Compound, Case, Functional, Remark, ΔE_tot w.r.t. the rutile-type phase [meV per formula unit]
Nd/Ta co-substituted anatase TiO₂ with 1 Nd and 1 Ta on the Ti sublattice per 16 f.u., "lowest arrangement found, stress-free", DFT (LDA), the same calculation in r2SCAN+rVV10 missed its lab check; the rutile cell is partly reconstructed; the rutile cell can't hold a distortion that may lower it; these methods wrongly put other TiO2 phases below rutile, -20.3
"substitutionally doped TiO₂ (α-PbO₂ prototype, 16 formula units) with Bi occupying 1 of the Ti sites and F occupying 1 of the O sites", "lowest arrangement found, stress-free", r2SCAN+rVV10, this method missed its lab check; the rutile cell can't hold a distortion that may lower it; these methods wrongly put other TiO2 phases below rutile; the α-PbO2-type cell's phonons weren't tested, -36.5
Sc/Sb co-substituted anatase TiO₂ with 1 Sc and 1 Sb on the Ti sublattice per 16 f.u., "lowest arrangement found, stress-free", r2SCAN+rVV10, this method missed its lab check; these methods wrongly put other TiO2 phases below rutile, 20.3